DFT results

amorphous Al2O3 with 7.2 OH per nm², O atom (in a molecule with no bond to the surface; bonded to H and O; accepting an H bond from O, donating an H bond to O; one of 2 alike) of intact adsorbed H2O2, coverage 0.90 per nm² by r2SCAN+rVV10 (remark: one small patch, and a learned potential made the glass; the surface is metastable, as it has a lower form) => O-H bond distance 1.00 angstrom, bond distance R(O–O) 1.46 angstrom, d(H···A) of the H-bond accepted from O 2.17 angstrom, H-bond distance between its own H and the accepting O atom 1.63 angstrom, perpendicular height above the outermost heavy atom of the adsorbate-free substrate -1.0 angstrom
α-cristobalite SiO2(101) with 4.9 single silanols per nm², O atom (in C2H6GaO3; bonded to H and O; accepting 2 H bonds from O, donating an H bond to O) of the adsorbed product of the step O-GaMe2* + O3 → O-GaMe(CH2-OOOH)* (earlier: GaMe3 binds at O-H and loses Me as CH4), coverage 0.61 per nm² by r2SCAN+rVV10 (remark: the product may have lower forms) => O-H bond distance 1.00 angstrom, bond distance R(O–O) 1.46 angstrom, length of the shortest hydrogen bond accepted from O (H to acceptor) 1.81 angstrom, H-bond distance between its own H and the accepting O atom 1.63 angstrom, perpendicular height above the outermost heavy atom of the adsorbate-free substrate 1.0 angstrom